Our DFT code (r2SCAN) run on zinc-doped GaSb with a dopant concentration of 10^18.87 cm⁻³, grown at 400 °C and anion share 0.5 (remark: an upper limit) finished: log10 of the compensating charge per cm³ = 12
r2SCAN meta-GGA run on Ra2AlNbO6 (No. 225) finished: density = 8.35 g/cm³, energy above competing phases = 85 meV/atom, cohesive energy = 6.06 eV/atom
a calculation of Eu²⁺'s light (r2SCAN+U ΔSCF and a learned potential's force constants) run on SrAl2S4 (No. 4) finished: width of Eu²⁺'s emission band at 300 K = 174 meV
r2SCAN meta-GGA run on Pr2Ni3As4 (No. 115) (remark: 4f moments left out) finished: net magnetic moment = 0.00 μB per atom
r2SCAN+rVV10 run on RbGeBr3 (No. 11) finished: hole self-trapping energy = 0.64 eV, depth of the self-trapped hole's level = 1.70 eV
r2SCAN meta-GGA run on Ti4As5 (P-6m2), (0001) surface finished: surface energy = 0.63 J/m²
r2SCAN meta-GGA run on Zr5Sn13O36 (P-1) finished: volume = 12.1 Å³ per atom
Our DFT code (r2SCAN) run on lithium-doped ZnO with a dopant concentration of 10^15 cm⁻³, grown at 725 °C with anion share 1 and a hydrogen partial pressure of 10^−2 bar (remark: hydrogen from H2 or its compound with the anion, whichever gives it the lower chemical potential) finished: Fermi level at 300 K = 0.295 eV, acceptor level = 0.234 eV, log10 of the solubility per cm³ = 20.55, supersaturation = -1.64 eV
DFT (PBE) run on RbAu5Sn4 (No. 164), (0001) slab, alt. termination finished: surface energy = 0.36 J/m²
HSE06, with the vacuum from r2SCAN+rVV10 run on TlBiO2(NO3)2 (No. 17), (010) slab finished: ionisation energy by HSE06 = 9.09 eV, electron affinity by HSE06 = 6.48 eV
r2SCAN+rVV10 run on InGa2AlAs4 (Pmn21) finished: formation energy = -0.45 eV per atom
r2SCAN meta-GGA run on Eu2BN2Cl (R-3m) (remark: the magnetic order is undecided) finished: net magnetic moment = 2.33 μB per atom
VASP (PBE, initial state) run on surface of H–Si–NH–Si(NH)(O)–OCH3 dimers strained by −1% finished: N 1s shift = 0.15 eV, Si 2p shift of the right atom = 1.25 eV
r2SCAN meta-GGA run on Cs3Li2F5 (I4/mmm) finished: density = 4.49 g/cm³, energy above competing phases = 43 meV/atom, cohesive energy = 3.90 eV/atom
HSE06+D3 run on Cu2Al2SeS3 (Cmm2) finished: computed band gap = 2.50 eV
r2SCAN+rVV10 run on Cr2Te2BrCl (No. 25) finished: volume = 25.4 Å³ per atom